First-principles data

Calculations on tetragonal Rh<sub>2</sub>In<sub>2</sub>Sn (P4/mbm) with r2SCAN yield a mean Bader charge (Rh) of -0.76 e, a mean Bader charge (In) of 0.55 e and a mean Bader charge (Sn) of 0.42 e.
With HSE06, we obtain for triclinic NH<sub>4</sub>Zn<sub>4</sub>(NH<sub>3</sub>)(PO<sub>4</sub>)<sub>3</sub> (P-1) a computed band gap of 5.79 eV.
Calculations on monoclinic MgGeO<sub>3</sub> (P2<sub>1</sub>/m) with r2SCAN+rVV10 yield a mean electron effective mass of 0.39 m_e.
Calculations on tetragonal SrZnIn<sub>3</sub> (I4mm) with r2SCAN yield an interband ε2 (0.5 eV) of 23, an interband ε2 (0.75 eV) of 20, an interband ε2 (1 eV) of 21, an interband ε2 (1.25 eV) of 23, an interband ε2 (1.5 eV) of 37 and an interband ε2 (2 eV) of 23.
With r2SCAN, we obtain for Ca10VO4(PO4)5F2 (Pm) a formation energy of -3.25 eV/atom.
With r2SCAN, we obtain for hexagonal LaP<sub>3</sub>O<sub>9</sub>·3H<sub>2</sub>O (P-6) an elastic constant (C11) of 63.6 GPa, an elastic constant (C12) of 8.8 GPa, an elastic constant (C13) of 40.7 GPa, an elastic constant (C33) of 145 GPa and an elastic constant (C44) of 15.6 GPa.
Calculations on tetragonal CdIn<sub>2</sub>SiAs<sub>4</sub> (I-42m) with r2SCAN+rVV10 yield a mean electron effective mass of 0.06 m_e.
Calculations on orthorhombic PdPtZn (Cmmm) with r2SCAN yield an interband ε2 (3 eV) of 9.6 and an interband ε2 (5 eV) of 5.9.
With r2SCAN+rVV10, we obtain for C8H23AgN2O5 (P-1) a mean Bader charge (Ag) of 0.53 e, a mean Bader charge (C) of 0.30 e, a mean Bader charge (O) of -1.27 e, a mean Bader charge (N) of -1.13 e and a mean Bader charge (H) of 0.25 e.
With r2SCAN+U, we obtain for FeGaIrO6 (P-31c) an electrons per atom (filled shells, Ir 5d) of 6.1, a band centre from the valence band top (filled shells, Ir 5d) of -4.92 eV, an electrons per atom (filled shells, O 2p) of 4.9 and a band centre from the valence band top (filled shells, O 2p) of -3.46 eV.
Calculations on rhombohedral Pt<sub>3</sub>AuSn<sub>6</sub> (R-3m) with r2SCAN yield an interband ε2 (3 eV) of 14 and an interband ε2 (5 eV) of 7.4.
Calculations on orthorhombic Y<sub>2</sub>FeNi (Amm2) with r2SCAN yield a mean Bader charge (Y) of 1.44 e, a mean Bader charge (Fe) of -1.25 e and a mean Bader charge (Ni) of -1.64 e.